Calculated properties

formula	space group	case	theory	result
tetragonal Ba2HfTiO6	P4mm	partner: Ag(111), face: (1 1 0)	r2SCAN+rVV10	adhesion energy per unit area on Ag(111) calculated with r2SCAN+rVV10 0.87 J m-2; adhesion-to-cohesion ratio for contact with silver (111) at the r²SCAN-rVV10 level 0.37
triclinic Mg4TiN4	P-1	-	r2SCAN+rVV10	adhesion energy per unit area on Ag(111) calculated with r2SCAN+rVV10 1.13 J m-2; r2SCAN+rVV10 interfacial energy with Ag(111) 1.64 J m-2; adhesion-to-cohesion ratio for contact with silver (111) at the r²SCAN-rVV10 level 0.48
orthorhombic CaTiO3	Pnma	-	r2SCAN+rVV10	adhesion energy per unit area on Ag(111) calculated with r2SCAN+rVV10 0.70 J m-2; r2SCAN+rVV10 interfacial energy with Ag(111) 1.87 J m-2; adhesion-to-cohesion ratio for contact with silver (111) at the r²SCAN-rVV10 level 0.30
Hf3TiO8	P-1	-	r2SCAN+rVV10	adhesion energy per unit area on Ag(111) calculated with r2SCAN+rVV10 0.63 J m-2; r2SCAN+rVV10 interfacial energy with Ag(111) 2.26 J m-2; adhesion-to-cohesion ratio for contact with silver (111) at the r²SCAN-rVV10 level 0.27
chalcopyrite MgSnAs2	-	-	r2SCAN+rVV10	adhesion energy per unit area on Ag(111) calculated with r2SCAN+rVV10 1.25 J m-2
rhombohedral Mg3TeO6 (magnesium orthotellurate)	R-3	partner: Ag(111), face: (1 1 0)	r2SCAN+rVV10	adhesion energy per unit area on Ag(111) calculated with r2SCAN+rVV10 0.79 J m-2; adhesion-to-cohesion ratio for contact with silver (111) at the r²SCAN-rVV10 level 0.34; r2SCAN+rVV10 interfacial energy with Ag(111) 1.88 J m-2
trigonal Li2HfF6 (lithium hexafluorohafnate)	P-31m	-	r2SCAN+rVV10	adhesion energy per unit area on Ag(111) calculated with r2SCAN+rVV10 0.34 J m-2; r2SCAN+rVV10 interfacial energy with Ag(111) 1.32 J m-2; adhesion-to-cohesion ratio for contact with silver (111) at the r²SCAN-rVV10 level 0.14